First-principles data

TASK predicts that interstitial Ga near the interface of amorphous HfO2 on amorphous InGaZn4O7 (0.1 Å into the amorphous HfO2 from interface 2, bonded to 5 O at charge +3, bonded to 5 O at charge +1) (remark: one site in one model; shallow levels aren't counted) has a charge state stable throughout the band gap of amorphous InGaZn₄O₇ of 3 e.